Calculated properties

## cubic intermetallic PtMg$_{3}$ (No. 221)
DFT-PBEsol results
density of states within about 0.4 eV of the Fermi level: 0.343 states/eV per atom
shear modulus (Hill average): 39.31 GPa
Young's modulus (Hill average): 101.3 GPa
elastic constant C11: 107.1 GPa
elastic constant C12: 66.03 GPa
elastic constant C44: 60.58 GPa

## hcp indium metal
TPSS results
density of states within about 0.4 eV of the Fermi level: 0.473 states/eV per atom

## V3Mo3RhGa (R-3), 2 + 2 superlattice
TM results
density of states within about 0.4 eV of the Fermi level: 1.079 states/eV per atom

## tetragonal magnesium manganese selenide MgMnSe$_{2}$ (No. 123), 1 + 1 superlattice
WC results
remark: not the ground state
density of states within about 0.4 eV of the Fermi level: 0.298 states/eV per atom
spin polarisation near the Fermi level: -26.71 %
largest spin moment on one atom: 4.073 μB

## orthorhombic intermetallic Au$_{8}$CuAgIn$_{2}$ (No. 47), 1 + 1 superlattice
DFT (LDA) results
density of states within about 0.4 eV of the Fermi level: 0.306 states/eV per atom

## tetragonal uranium nickel phosphide UNiP$_{2}$ (No. 129)
mTASK results
density of states within about 0.4 eV of the Fermi level: 0.920 states/eV per atom
spin polarisation near the Fermi level: 49.95 %
largest spin moment on one atom: 1.850 μB

## tetragonal tin molybdenum oxide SnMoO$_{4}$ (No. 109)
BEEF-vdW results
density of states within about 0.4 eV of the Fermi level: 0.199 states/eV per atom
spin polarisation near the Fermi level: 81.77 %
largest spin moment on one atom: 1.740 μB

## tetragonal intermetallic MoCr$_{5}$AlGa (No. 115), 2 + 2 superlattice
TM results
density of states within about 0.4 eV of the Fermi level: 0.662 states/eV per atom